Crystal & Symmetry & System & Functional & Remark & Result \\
\hline
In$_{2}$S$_{3}$ (indium sulfide) & #141 & Fe$_\text{In}$ defect, site 16h at 0 0.02 0.67, in the growth that favours it most & r2SCAN with HSE06 band edges & - & formation energy with Fermi level in mid gap 0.67 eV \\
(Al$_{x}$As$_{1-x}$)$_{2}$O$_{3}$ (x = 0.875) & #167 & configurationally random alloy & r²SCAN & - & mixing energy 123.7 meV/atom; interaction parameter 2.828 eV per shared site; density 4.20 g/cm³; volume above Vegard's law -6.5 % \\
Ba$_{2}$Sn$_{3}$O$_{8}$ & #12 & Vac$_\text{Ba}$ defect & r2SCAN with HSE06 band edges & - & unpaired electrons (charge +3) 1; unpaired electrons (charge +2) 0.00; unpaired electrons (charge +1) 1; unpaired electrons (charge 0) 0.00; unpaired electrons (charge -1) 1; unpaired electrons (charge -2) 0.00 \\
Sr2CuGaO3S & P4/nmm & Dy on Sr's site, site 2c at 0.25 0.25 0.18 & HSE & 4f levels left out & transition level above valence band (+1/0) 2.04 eV; transition level below conduction band (+1/0) 0.02 eV \\
CuMg$_{2}$AlSe$_{4}$ & #121 & Vac$_\text{Cu}$ defect & r2SCAN with HSE06 band edges & further charges may be stable & transition level above valence band (0/-1) 0.48 eV; transition level below conduction band (0/-1) 2.23 eV \\
inverse spinel magnesium gallate & #74 & O$_\text{i}$ defect & r2SCAN with HSE06 band edges & further charges may be stable & emission width at 300 K (electron capture at charge +1) 0.74 eV \\
MnCN$_{2}$ (manganese carbodiimide) & #166 & (11-20) surface plane, top layer MnCN$_{2}$, then MnCN$_{2}$ & r²SCAN & - & surface energy 0.57 J/m2 \\
CaO (calcium oxide) & - & (110) surface plane, top layer half a layer of CaO, then CaO & r²SCAN & - & empty surface states below conduction bottom 0.73 eV; tensile surface stress averaged over directions 0.7 N/m \\
Cs$_{3}$Cr$_{2}$Cl$_{9}$ & #194 & (10-10) surface plane, top layer half a layer of Cs, then Cl, from the bulk band edges & HSE & - & ionization energy 7.19 eV \\
rhombohedral antimony telluride & - & self-trapped hole polaron & r2SCAN+rVV10 & no self-trapped carrier was found & trapping energy 0.00 eV \\
Ba19In9N9 & C2/m & (100) surface, ending in 2 Ba over N and, on the other side, ending in Ba over In & r2SCAN+rVV10 & - & mean surface energy 0.57 J/m²; mean tensile surface stress averaged over directions 0.4 N/m \\
BN$_{1-x}$P$_{x}$ (x = 0.031) & #216 & configurationally random alloy & r²SCAN & - & energy of formation -1.22 eV/atom \\
Ba$_{2}$Cu(BO$_{3}$)$_{2}$ & #12 & (31-1) surface plane, top layer O, then B & r²SCAN & - & moment within spheres of topmost atoms (Cu) 0.60 μB \\
WO3 & P21/c & Sn on W's site & DD-RSH-CAM & - & transition level above valence band (-1/-2) 2.15 eV; transition level below conduction band (-1/-2) 1.82 eV \\
NaNbO$_{2}$F$_{2}$ & #14 & (100) surface plane, top layer F, then Na, from the bulk band edges & HSE & - & electron affinity 3.25 eV \\
SbSiTe3 & R-3 & O on Te's site & r2SCAN+rVV10 with HSE06 band edges & - & unpaired electrons (charge 0) 0.00; unpaired electrons (charge -1) 1 \\